{"compound": "CuNiAl12", "space_group": "R-3", "method": "PBEsol", "DOS within ~0.4 eV of EF [states/eV per atom]": 0.398}
{"compound": "Ca3MgTe4O16", "space_group": "C2, monoclinic", "method": "MACE-MPA-0 (machine-learned potential)", "lowest optical phonon frequency at Γ (imaginary shown as negative) [cm⁻¹]": 92.61}